compound	space group	case	method	remark	result
TaNiGe	Pnma	-	r2SCAN+rVV10	-	volume 13.9 Å^3/atom
hexagonal TiCrC<sub>2</sub>	#194	neutral V<sub>Cr</sub>, relative to the pure elements, supercell of 32 atoms	LDA	doubtful: it includes the strain energy of another functional's geometry	E<sub>form</sub> 5.29 eV
monoclinic La<sub>3</sub>SbO<sub>3</sub>	#12	Ge<sub>Sb</sub>, x_Ge = 25%	HSE06	-	theoretical HOMO-LUMO gap 0.000 eV
hexagonal MgPd<sub>2</sub>Ga	#194	Sn<sub>Ga</sub>, 1-in-8 replacement	HSE06	doubtful: it includes the strain energy of another functional's geometry	substitution energy 0.31 eV
orthorhombic CaCuSn	#62	neutral V<sub>Sn</sub>, supercell size: 24 atoms	HSE06	-	electronic density of states near the Fermi level (within about 0.4 eV) 0.354 states/eV per atom
rhombohedral MgS<sub>2</sub>	#166	(11-20) face, 7.9 Å thick film	LDA	doubtful: it includes the strain energy of another functional's geometry	γ<sub>surf</sub> 0.79 J/m^2
Ir3SeSTe4	Cm, monoclinic	-	HSE06	doubtful: it includes the strain energy of another functional's geometry	ΔE<sub>f</sub> -0.45 eV per atom
monoclinic TaMo<sub>3</sub>Ir<sub>8</sub>Co<sub>4</sub>	#8	-	PBEsol	-	ΔE<sub>f</sub> -0.32 eV per atom
tetragonal Zr<sub>2</sub>MoAu	#123	-	PBEsol	-	volume 18.6 Å^3/atom
monoclinic NbSn<sub>2</sub>TeS<sub>3</sub>Se<sub>2</sub>	#8	-	MACE-MPA-0 (machine-learned potential)	doubtful: it includes the strain energy of another functional's geometry	enthalpy of mixing ΔH<sub>mix</sub> from the C2/m end members NbSn<sub>2</sub>S<sub>4</sub>Se<sub>2</sub> and NbSn<sub>2</sub>Te<sub>4</sub>Se<sub>2</sub> 18.79 meV atom⁻¹
trigonal NiCuSn<sub>2</sub>	#164	-	r²SCAN	-	electronic density of states near the Fermi level (within about 0.4 eV) 0.392 states/eV per atom
monoclinic niobium diarsenide	#12	vanadium dopant on a Nb site, 1-in-16 replacement	PET-OMat-S (machine-learned potential)	-	substitution energy 0.50 eV